Q: What does HSE06+D3 give for La4HF3Cl8 in Imm2 (at 0.5 GPa)?
A: The theoretical smallest valence-to-conduction band gap at the same k-point is 5.570 eV.

Task: estimate the DFT-LDA result for yttrium scandium aluminum nitride (YSc3AlN5) in No. 44.
Answer: theoretical smallest valence-to-conduction band gap at the same k-point 0.598 eV